Computed values

Q: What does r²SCAN give for an In atom (bonded to 5 O at 2.12 to 2.34 Å) in amorphous indium gallium zinc oxide with an atomic ratio of In:Ga:Zn = 3:1:2 (quenched, defect-free, sample ID 7) (remark: such values missed their lab check, which had only other elements; a learned potential made the glass)?
A: The ¹¹⁵In C_Q is 126 MHz and the EFG tensor asymmetry is 0.78.

Q: What does LAK on r2SCAN geometries give for an In atom (bonded to 4 O; to 5 O without the defect; 2.17 Å from the defect) at an O vacancy (charge +2; the missing O was bonded to 1 In and 3 Zn; nearest metals Zn at 1.9 Å, Zn at 2.1 Å, In at 2.2 Å, Zn at 2.5 Å and Zn at 3.6 Å) in amorphous indium gallium zinc oxide with an atomic ratio of In:Ga:Zn = 1:1:4 (remark: such values missed their lab check, which had only other elements; a learned potential made the glass)?
A: The ¹¹⁵In C_Q is -146 MHz.

Task: estimate the r2SCAN with semicore states result for an In atom (bonded to 6 O at 2.04 to 2.45 Å) in amorphous InGaZnO₄ (quenched, defect-free, sample ID 4) (remark: such values missed their lab check, which had only other elements; a learned potential made the glass).
Answer: ¹¹⁵In C_Q 86 MHz

Q: What does LAK on r2SCAN geometries give for an In atom (bonded to 5 O; 3.50 Å from the defect) at interstitial H (charge -1; as a hydroxyl; nearest metals In at 2.5 Å, Zn at 2.6 Å, In at 2.7 Å, In at 2.7 Å and In at 3.0 Å) in amorphous indium gallium zinc oxide with an atomic ratio of In:Ga:Zn = 4:1:1 (remark: such values missed their lab check, which had only other elements; a learned potential made the glass; it may ionize in a larger cell; metals trap two of the electrons, and in HSE06 such forms are almost never as stable as charge +1)?
A: The ¹¹⁵In C_Q is 247 MHz.

Task: estimate the LAK on r2SCAN geometries result for an In atom (bonded to 5 O at 2.07 to 2.31 Å) in amorphous indium gallium zinc oxide with an atomic ratio of In:Ga:Zn = 2:2:1 (quenched, defect-free, sample ID 5) (remark: such values missed their lab check, which had only other elements; a learned potential made the glass).
Answer: ¹¹⁵In C_Q 87 MHz

Q: What does r²SCAN give for an In atom (bonded to 5 O; 3.93 Å from the defect) at interstitial H (charge -1; as a hydroxyl; nearest metals Zn at 2.5 Å, In at 2.6 Å, In at 2.6 Å, In at 3.0 Å and In at 3.3 Å) in amorphous indium gallium zinc oxide with an atomic ratio of In:Ga:Zn = 10:1:1 (remark: such values missed their lab check, which had only other elements; a learned potential made the glass; it may ionize in a larger cell; metals trap two of the electrons, and in HSE06 such forms are almost never as stable as charge +1)?
A: The ¹¹⁵In C_Q is 138 MHz and the EFG tensor asymmetry is 0.60.

Task: estimate the LAK on r2SCAN geometries result for an In atom (bonded to 5 O; to 6 O without the defect; 2.66 Å from the defect) at an O vacancy (charge +2; the missing O was bonded to 1 In and 3 Zn; nearest metals Zn at 2.0 Å, Zn at 2.0 Å, Zn at 2.3 Å, In at 2.7 Å and In at 3.3 Å) in amorphous In-Zn-O with In:Zn = 2:1 (remark: such values missed their lab check, which had only other elements; a learned potential made the glass).
Answer: ¹¹⁵In C_Q -234 MHz

Task: estimate the LAK on r2SCAN geometries result for an In atom (bonded to 5 O; 3.43 Å from the defect) at an O vacancy holding two H (charge 0; as two H on metals; the missing O was bonded to 2 In, 1 Ga and 1 Zn; nearest metals Zn at 1.9 Å, In at 2.2 Å, Ga at 2.3 Å, In at 2.6 Å and Zn at 3.1 Å) in amorphous indium gallium zinc oxide with an atomic ratio of In:Ga:Zn = 2:1:2 (remark: such values missed their lab check, which had only other elements; a learned potential made the glass; includes a lasting rearrangement of the glass).
Answer: ¹¹⁵In C_Q 301 MHz

Task: estimate the HSE06 on r2SCAN geometries result for an In atom (bonded to 6 O; 3.39 Å from the defect) at interstitial H (charge -1; as H on metal; nearest metals In at 1.8 Å, In at 1.9 Å, Ga at 2.8 Å, In at 3.4 Å and Ga at 3.5 Å) in amorphous In-Ga-Zn oxide (In:Ga:Zn = 2:1:1) (remark: such values missed their lab check, which had only other elements; a learned potential made the glass; usually not the lowest form at this charge).
Answer: ¹¹⁵In C_Q 231 MHz

Q: What does LAK on r2SCAN geometries give for an In atom (bonded to 5 O; 3.02 Å from the defect) at an O vacancy holding one H (charge +1; as H on metal; the missing O was bonded to 1 In and 3 Zn; nearest metals Zn at 1.9 Å, Zn at 2.0 Å, Zn at 2.1 Å, Zn at 2.7 Å and In at 3.0 Å) in amorphous In-Zn oxide (In:Zn = 1:1) (remark: such values missed their lab check, which had only other elements; a learned potential made the glass; includes a lasting rearrangement of the glass)?
A: The ¹¹⁵In C_Q is 157 MHz.

Task: estimate the HSE06 on r2SCAN geometries result for an In atom (bonded to 5 O; 2.69 Å from the defect) at an O vacancy (charge 0; the missing O was bonded to 1 In and 2 Ga; nearest metals Ga at 1.5 Å, Ga at 1.6 Å, In at 2.7 Å, Zn at 3.3 Å and In at 3.5 Å) in amorphous indium gallium zinc oxide with an atomic ratio of In:Ga:Zn = 1:3:2 (remark: such values missed their lab check, which had only other elements; a learned potential made the glass).
Answer: ¹¹⁵In C_Q 456 MHz

Q: What does LAK on r2SCAN geometries give for an In atom (bonded to 5 O; 2.56 Å from the defect) at an O vacancy holding one H (charge +1; as H on metal; the missing O was bonded to 4 In; nearest metals In at 2.0 Å, In at 2.4 Å, In at 2.5 Å, In at 2.6 Å and In at 3.2 Å) in amorphous In-Ga-O with In:Ga = 3:1 (remark: such values missed their lab check, which had only other elements; a learned potential made the glass)?
A: The ¹¹⁵In C_Q is -223 MHz.

Q: What does HSE06 on r2SCAN geometries give for an In atom (bonded to 5 O; 3.90 Å from the defect) at an O vacancy holding two H (charge +2; as one H on metal and a hydroxyl; the missing O was bonded to 4 In; nearest metals In at 2.0 Å, In at 2.3 Å, In at 2.4 Å, In at 3.0 Å and In at 3.7 Å) in amorphous In₂O₃ (remark: such values missed their lab check, which had only other elements; a learned potential made the glass; the sign means little, as η is near 1)?
A: The ¹¹⁵In C_Q is -138 MHz.

Q: What does LAK on r2SCAN geometries give for an In atom (bonded to 5 O; to 6 O without the defect; 3.72 Å from the defect) at an O vacancy (charge +2; the missing O was bonded to 4 In; nearest metals In at 2.3 Å, In at 2.5 Å, In at 2.6 Å, In at 2.7 Å and Zn at 3.2 Å) in amorphous In-Zn-O with In:Zn = 5:1 (remark: such values missed their lab check, which had only other elements; a learned potential made the glass; the sign means little, as η is near 1)?
A: The ¹¹⁵In C_Q is -164 MHz.

Task: estimate the r²SCAN result for an In atom (bonded to 6 O; 3.23 Å from the defect) at interstitial H (charge -1; as a hydroxyl; nearest metals Ga at 2.4 Å, Ga at 2.5 Å, Ga at 2.5 Å, Ga at 2.8 Å and In at 2.9 Å) in amorphous In-Ga-O with In:Ga = 1:1 (remark: such values missed their lab check, which had only other elements; a learned potential made the glass; it may ionize in a larger cell; metals trap two of the electrons, and in HSE06 such forms are almost never as stable as charge +1; includes a lasting rearrangement of the glass).
Answer: ¹¹⁵In C_Q 262 MHz and EFG tensor asymmetry 0.58

Task: estimate the HSE06 on r2SCAN geometries result for an In atom (bonded to 5 O; 3.82 Å from the defect) at an O vacancy (charge +2; the missing O was bonded to 2 In and 2 Zn; nearest metals Zn at 1.9 Å, In at 2.2 Å, In at 2.3 Å, Zn at 2.6 Å and Ga at 3.2 Å) in amorphous indium gallium zinc oxide with an atomic ratio of In:Ga:Zn = 5:1:6 (remark: such values missed their lab check, which had only other elements; a learned potential made the glass).
Answer: ¹¹⁵In C_Q 300 MHz